* ScRh(BO3)2 (R-3, no. 148), temperature: 300, grain: 1000: r²SCAN lattice thermal conductivity along the c axis at 300 K (BTE, r2SCAN) 20.03 W m-1 K-1